Task: estimate the hybrid DFT (HSE06) result for La4AgAl(110) in P4/mmm (film thickness 8.2 Å).
Answer: vacuum work function 3.0 eV

Q: What does hybrid DFT (HSE06) give for Au3Ag4(010) in Immm (film thickness 6.1 Å)?
A: The vacuum work function is 4.5 eV.

Task: estimate the hybrid DFT (HSE06) result for a (100) film of ScCoC2 (about 12 Å thick, with iridium in place of the outermost cobalt).
Answer: vacuum work function 4.3 eV

Q: What does DFT (r2SCAN) give for Fe7Pt6(10-11) in R-3m (film thickness 12.2 Å)?
A: The vacuum work function is 4.8 eV.

Q: What does DFT (PBEsol) give for VAu8(110) in I4/mmm (film thickness 18.5 Å) (remark: not the ground state)?
A: The vacuum work function is 5.0 eV.

Q: What does hybrid DFT (HSE06) give for the (11-20) surface of PdTe (palladium monotelluride) in R3m (film thickness 16.6 Å)?
A: The vacuum work function is 5.0 eV.

Task: estimate the DFT (PBEsol) result for Hf3NiGe2(100) in Pnma (film thickness 10.6 Å).
Answer: vacuum work function 4.3 eV

Q: What does hybrid DFT (HSE06) give for ZrMnPt2(100) in I4/mmm (film thickness 8.0 Å)?
A: The vacuum work function is 4.1 eV.

Q: What does DFT (PBEsol) give for the (110) surface of HfAg4Zn5 in P4/mmm (8.7 Å film)?
A: The vacuum work function is 4.5 eV.

Task: estimate the hybrid DFT (HSE06) result for Ca4AuSnN2(010) in Amm2 (film thickness 8.7 Å).
Answer: vacuum work function 3.1 eV

Q: What does r²SCAN+SOC give for Au3Cu2Zn3(10-10) in P-62m (film thickness 12.1 Å)?
A: The vacuum work function is 4.5 eV.

Task: estimate the BEEF-vdW result for the (111) surface of Cs2WBr6 (cesium hexabromotungstate(IV)) in Fm-3m (film thickness 18.3 Å).
Answer: vacuum work function 4.3 eV